crystal, symmetry, system, theory, lattice constant a [Å], lattice constant b [Å], lattice constant c [Å], density [g/cm³], mean distance to the nearest neighbour [Å], shortest distance from Ta to its first shell of neighbours [Å]
Nb7TaC4N4, C2, +0.8% biaxial strain parallel to (001), r2SCAN, 8.357, 10.49, 5.730, 8.602, 2.232, 2.230